Calculated properties

Q: What does r2SCAN meta-GGA give for the (10$\bar{1}$1) symmetric tilt grain boundary about the [1$\bar{2}$10] axis in hcp Ti (remark: this method missed its lab check)?
A: The grain-boundary energy γ$_{GB}$ is 0.133 J/m^2 and the ΔV/A is 0.09 angstrom.

Task: estimate the RPBE//rev-vdW-DF2 result for the Si$_{3}$H$_{8}$* → SiH$_{3}$SiH$_{2}$* + SiH$_{3}$* step on the Ni/Si-terminated NiSi(010) slab (bulk axes ordered b < a < c).
Answer: E$_{a}$,app (from the gas-phase reactant) 0.40 eV